First-principles data

Compound	Symmetry	Theory	Result
intermetallic Sc3Pt2Ag3	P-62m	r2SCAN	elastic constant C11 163 GPa; elastic constant C12 91.6 GPa; elastic constant C13 83.3 GPa; elastic constant C33 121 GPa; elastic constant C44 45.3 GPa
intermetallic Hf2IrGa	P21/m	r2SCAN	incompressibility 152 GPa
potassium silver osmium bromide (KAgOsBr6)	P312	r²SCAN+rVV10	energy above the convex hull 65 meV per atom; cohesive energy 3.01 eV per atom; crystal density 4.77 g/cm3; DFT+SOC formation energy -0.621 eV per atom
potassium dysprosium magnesium bromide (KDyMgBr6)	P-31c	r²SCAN+rVV10	volume 33 Å³ per atom